When the monoclinic polymorph of HfO₂ (space group P21/c) (clamped to the polar phase's (011) plane at -3% biaxial strain, in its own lowest orientation) is calculated with LDA (remark: not checked against measurements), the energy relative to the polar Pca21 film is -93.7 meV per formula unit.